- GaAlAg3Sr in P63/mmc: MACE-MPA-0 (machine-learned potential) transverse speed of sound in a polycrystal 1.914 km/s, elastic Debye temperature 228.8 K
- Gd3Te2Se in P-3m1: DFT (PBEsol) (remark: not the ground state) transverse speed of sound in a polycrystal 2.014 km/s, elastic Debye temperature 222.0 K
- ZnMgSe2 in Pmn21: SevenNet-0 (machine-learned potential) transverse speed of sound in a polycrystal 1.879 km/s, elastic Debye temperature 211.6 K
- GaAlAg2S2Te2 in P1: PET-MAD-S 1.6 (machine-learned potential) transverse speed of sound in a polycrystal 1.840 km/s, elastic Debye temperature 208.8 K
- Al3InP3As in Pmm2: DFT (r2SCAN) transverse speed of sound in a polycrystal 3.655 km/s, elastic Debye temperature 430.2 K
- Rh9Ta2Zr in P-3m1: PET-OMat-S (machine-learned potential) transverse speed of sound in a polycrystal 3.289 km/s, elastic Debye temperature 441.8 K
- AlNiPtCo2Si in I212121: PET-OMat-S (machine-learned potential) transverse speed of sound in a polycrystal 2.088 km/s, elastic Debye temperature 293.4 K
- lithium metastannate (Li2SnO3) in Cmc21: DFT (PBEsol) transverse speed of sound in a polycrystal 2.575 km/s, elastic Debye temperature 374.7 K
- Zn4BeS4Se in Imm2: DFT (PBEsol) transverse speed of sound in a polycrystal 2.949 km/s, elastic Debye temperature 369.1 K
- KGaGeSe2S2 in C2: PET-OMAD-S+D3(BJ) (machine-learned potential) transverse speed of sound in a polycrystal 1.696 km/s, elastic Debye temperature 192.0 K
- GaAlCu2Cl8 in C2: DFT (PBEsol) transverse speed of sound in a polycrystal 1.505 km/s, elastic Debye temperature 168.9 K
- CuYS2 in P2/m: DFT (PBEsol) transverse speed of sound in a polycrystal 2.853 km/s, elastic Debye temperature 351.1 K